At the r2SCAN level, Al2In4La3 (space group C2/m) shows a theoretical energy gap of 0.00 eV.

According to r2SCAN, Fe5TaZr4 (space group P4/mmm) has a C11 of 281 GPa, a C12 of 81.4 GPa, a C13 of 82.9 GPa, a C33 of 271 GPa, a C44 of 42.5 GPa and a C66 of 45.6 GPa.

At the r2SCAN level, AlCa (space group Pmmn) shows an average Bader volume per Ca atom of 17.1 Å^3 and an average Bader volume per Al atom of 35.2 Å^3.

At the r2SCAN level, Co7Sc3B2 (space group R-3m) shows a logarithmic derivative of the magnetic moment with respect to volume of 1.65 and an inverse volume compressibility of 162 GPa.

According to r²SCAN shifted to the HSE06 gap, ScLi3Br4Cl2 (space group C2) has a direct absorption onset at α = 1 μm⁻¹ of 4.73 eV, a theoretical energy difference ΔE (absorption onset minus band gap) of 0.14 eV, a direct absorption onset at α = 10 μm⁻¹ of 4.93 eV, an α_dir(589 nm) of 0.00 per μm and an ideal solar cell efficiency η (thickness L = 0.5 μm, direct absorption) of 0.0 %.

At the r2SCAN level, hexagonal ZrP (space group P63/mmc) shows an unscreened free-carrier plasma energy ħω_p of 3.25 eV, a minimum unscreened plasma energy over polarizations of 2.49 eV, an energy of the lowest-lying plasmon of 18.91 eV, a plasmonic quality factor −ε1/ε2 at 633 nm of 0.14, a solar absorptance of an opaque sample of 45 % and a VLT (10 nm film) of 29 %.

At the r²SCAN+U+rVV10 level, SnMn5Br12 (space group C2/m) shows a hole band mass in a direction inclined at 5° to [100] of 2.8 m_0, a hole eff. mass (b direction) of 2.9 m_0 and an effective mass of holes at 5° to the ab-plane normal of 13 m_0.

According to r²SCAN+rVV10, AmLiCs2I6 (space group Fm-3m) has a local magnetic moment on Am of 6.01 Bohr magnetons and a local magnetic moment on I of -0.03 Bohr magnetons.

According to r²SCAN+rVV10, C14H10ClP (space group P21) has an average Bader volume per C atom of 11.0 Å^3, an average Bader volume per H atom of 6.5 Å^3, an average Bader volume per P atom of 18.7 Å^3 and an average Bader volume per Cl atom of 30.8 Å^3.

At the r2SCAN level, ScO2 (space group C2/m) shows a number of 3d electrons per scandium atom in filled states of 1.2, a DOS-weighted average of E − E_VBM over occupied Sc 3d states of -2.79 eV, a number of 2p electrons per oxygen atom in filled states of 4.7 and a DOS-weighted average of E − E_VBM over occupied O 2p states of -2.75 eV.

According to r2SCAN, V9Te8 (space group P1) has an electron DOS effective mass of 8.5 m_0, a conduction-band effective DOS at 300 K of 6.2e+20 per cm³, a separation between the lowest conduction band and the next one of the same spin of 0.21 eV, an effective mass (holes) of 5.5 m_0, a mh* (DOS) of 6.2 m_0 and an effective DOS Nv (T = 300 K) of 3.9e+20 per cm³.

At the r²SCAN+rVV10 level, the 119Sn Mössbauer spectrum of BaPbSn2Te4 (space group P2/m) shows an average isomer shift relative to CaSnO3 or SnO2 of 3.71 mm/s.